RPBE on r2SCAN geometries gives one impact of a neutral 25 eV Ar atom on low-cristobalite SiO₂(101) carrying 4.9 non-geminal silanols per nm², with 2.5 HF per nm² added (normal incidence, aim point 0.1 Å from the highest-lying Si, line–atom distances 0.65 Å (F, 0.4 Å above top) and 0.10 Å (Si, 1.1 Å below top), 0 K slab) (remark: not checked against measurements; a longer run might end differently; one trajectory, not a mean) a lasting energy change (of the relaxed slab and whatever left it, at rest, over the untouched slab and the free projectile) of 1.92 eV.
PBEsol on r2SCAN geometries gives one impact of a neutral 25 eV Cl atom on Si(100)-(2×1) with F-saturated dimers (1 F on each dimer Si) (normal incidence, impact parameter 1.31 Å to Si (2.5 Å below the top) and 0.63 Å to another Si (3.9 Å below the top), slab at 0 K) (remark: not checked against measurements; not converged with the k-mesh; one trajectory, not a mean) a lasting energy change (of the relaxed slab holding the Cl and whatever left it, at rest, over the untouched slab and the free projectile) of 2.01 eV.
r2SCAN+rVV10 on r2SCAN geometries gives one impact of a neutral 50 eV Xe atom on fluorinated m-HfO₂(1̄11) (18.3 F/nm²) (impinging normally, impact parameters 1.14 Å (F, 1.0 Å above the top) and 1.30 Å (Hf, 0.5 Å below the top), slab 0 K) (remark: not checked against measurements; one trajectory, not a mean) a lasting energy change (of the relaxed slab and whatever left it, at rest, over the untouched slab and the free projectile) of 3.91 eV.
r2SCAN+rVV10 on r2SCAN geometries predicts that one impact of a neutral 50 eV Ar atom on pristine Mo(110) (0 K slab, normal-incidence trajectory whose line lies 0.87 Å from one Mo at the top and 0.84 Å from another Mo 2.1 Å under the top) (remark: not checked against measurements; one trajectory, not a mean) has a lasting energy change (of the relaxed slab and whatever left it, at rest, over the untouched slab and the free projectile) of 3.07 eV.